Simulation summary

Si2TiZr (space group Pmc21, #26) / PET-OMat-S (machine-learned potential) / bulk modulus K 140 GPa
MnPBr (space group Pca21) / PET-OMat-S (machine-learned potential) (remark: not the ground state) / bulk modulus K 82 GPa
Si / PBE / bulk modulus K 89 GPa [experiment: bulk modulus = 99 GPa (experimental reference value)]
AsCaFe2P (space group I4mm, #107) / SevenNet-l3i5 (machine-learned potential) / bulk modulus K 87 GPa
TaTe4W (space group P-6m2, #187) / rev-vdW-DF2 / bulk modulus K 39 GPa
GeMg2S8SiZn2 (space group C2/m, #12) / PBEsol / bulk modulus K 77 GPa
Na3Te3Tl (space group Pm-3m, #221) / PBEsol / bulk modulus K 26 GPa
InNa4O6V (space group Cm, #8) / PET-OMAD-S+D3(BJ) (machine-learned potential) / bulk modulus K 50 GPa